We ran r2SCAN on trigonal GeHfS2Te2 (P-3m1, No. 164) (remark: doubtful: it includes the strain energy of another functional's geometry) and found that its E_f is -0.52 eV per atom.
When rhombohedral TaNb2W4Mo (R-3m, No. 166) is calculated with HSE12s, the theoretical Eg is 0.00 eV.
When orthorhombic MgCd3O4 (Pmmm, No. 47) (-1.5% biaxial strain in the (001) plane) is calculated with HSE06, the unit-cell edge length a is 3.193 angstrom, the lattice constant b is 4.558 angstrom, the lattice constant c is 6.664 angstrom, the crystal density is 7.285 g/cm³, the mean NN distance is 2.242 angstrom and the smallest first-neighbour distance of cadmium is 2.277 angstrom.
We ran PET-OMat-S (machine-learned potential) on rhombohedral TiZr2CrN4 (R3m, No. 160) and found that its elastic modulus C44 is 160.7 GPa, its ν (Hill average) is 0.244, its polycrystalline longitudinal sound velocity is 7.964 km s⁻¹, its polycrystalline transverse sound velocity is 4.634 km s⁻¹ and its elastic Debye temperature θD is 696.4 K.